At the DD-r²SCAN level, a defect pair of Sr substituting for La and Sr substituting for La in rhombohedral AlLaO₃ in R-3c, No. 167 (energetically preferred configuration in each charge state) (remark: rough, as the host's stress is far from linear; the pair may not be bound; not checked against measurements) shows a lowest principal elastic dipole moment at charge -2 and EF = Ev (positive sign: defect expands the lattice) of -0.8 eV, a middle eigenvalue of the elastic dipole tensor, charge state -2, EF at the valence band maximum (positive for lattice expansion) of 0.6 eV and a P_max(q = -2, EF = E_VBM), largest eigenvalue of the elastic dipole tensor (positive = expansion) of 3.6 eV.
At the RPBE//r²SCAN+rVV10 level, the reaction OH* → O* + H* (decomposition of an adsorbed fragment; the group's H moves to a surface N atom that is three or more bonds from its site, and its O atom bonds to a surface Al atom that is two bonds from its site) at two bonded surface atoms (Al-OH and N-H) on AlN(10-10), otherwise clean (simulation box cross-sectional area: 1.23 nm2) (remark: r2SCAN+rVV10 missed its lab check on barriers) shows an Ea of 1.29 eV and an activation barrier for the reverse reaction of 1.14 eV.
According to HSE06-D3(BJ)//r²SCAN+rVV10 with a ωB97M-V cluster correction, the reaction Si-H* + Si2Cl6 → Si-Si(SiCl3)Cl2* + HCl (ligand exchange on a hydrogen-ended surface; SiCl3 = trichlorosilyl) on Si(110) with a monolayer of hydrogen (one H bound to each top Si) (simulation box cross-sectional area: 1.25 nm2) (remark: not checked against measurements) has an energy of adsorption of the unreacted species (exothermic taken as negative) of -0.52 eV, a ΔE_rxn (separated reactants → separated products) of 0.62 eV, a reaction energy from isolated reactants to adsorbed products (before desorption) of 0.42 eV and a desorption energy of the gaseous byproduct of 0.20 eV.
According to hybrid DFT (HSE06), As on Si's site next to Be on Si's site in 4H-SiC in P63mc (in its lowest form at each charge) (remark: not checked against measurements) has a relaxation volume ΔV_rel of the 0 charge state of 1.4 Å^3, a biaxial strain coefficient of the formation energy, (001) plane, tensile strain positive, charge state q = 0 of -26 meV/%, a lowest slope of formation energy vs. tensile strain among defect orientations, uniaxial stress along [100], charge 0 of -26 meV/% and a rate of change of the formation energy with uniaxial-stress tensile strain along [100], q = 0, highest value over orientations of -2 meV/%.
At the optB88-vdW on rev-vdW-DF2 geometries level, an ordered monolayer of the carboxylic acid C12H25NO2 (R-COOH → RCOO* + ½ H2, R = 11-aminoundecyl) on unmodified cobalt (0001) (1-molecule cell, 4.76 molecules/nm²) (remark: not checked against measurements; noisy by about 0.05 eV) shows a work function Φ of the uncoated substrate of 5.24 eV.
At the HSE06 (relaxed in HSE06) level, hydrogen interstitial (H_i) in amorphous SnO₂ (number of atoms: 156, sample index: 2, Fermi level: CBM, reference: ½H₂) (remark: a learned potential made the glass; not checked against measurements) shows an E_f at the most stable site (q = +1) of -1.92 eV and a formation energy at the most stable site in charge state -1 (hydride only at charge -1) of 0.63 eV.
At the rev-vdW-DF2 level, CH2C(O)CHC(C)O adsorbed on Rh(100) shows a minimum adsorbate–surface C–Rh distance of 2.03 Å, a minimum adsorbate–surface O–Rh distance of 2.13 Å, a maximum C–C bond distance in the adsorbate of 1.51 Å and a longest C-O bond length in the adsorbate of 1.35 Å.
According to DD-PBE0 on HSE06 geometries, a defect pair of La substituting for Zr and La substituting for Zr in ordered Hf₀.₅Zr₀.₅O₂ in Pc, No. 7 (polar orthorhombic phase, Hf and Zr in alternate (001) planes, charge -1, spin 1/2, about C1 symmetry, nucleus: O with 2 Hf at 2.08 to 2.13 Å and 2 La at 2.30 to 2.39 Å, 4.59 Å from the atom with the most spin) (remark: this charge is never the stable one) has an isotropic ¹⁷O HFCC of -4.53 MHz, a ¹⁷O anisotropic HFCC A_aniso (A∥ = A_iso + 2A_aniso) of -3.35 MHz, a ¹⁷O quadrupole coupling constant of -1.96 MHz and a ∫(ρ↑ − ρ↓) dV over the atom's Voronoi cell of 0.019 electrons.